bulk diffusion of Ge in Ir was studied in DFT (r2SCAN) (remark: this method missed its lab check), where its energy of the substitutional Ge above the most stable state of Ge there equals 0.00 eV and its energy of the pair of substitutional Ge and a vacancy on Ir sites above the most stable state of Ge there equals 1.32 eV.